Compound	Symmetry	Functional	Remark	Energy relative to the ordered P63/mmc structure [meV per atom]
Ta2NbN3	P-3m1	PW91	doubtful: it includes the strain energy of another functional's geometry	0.109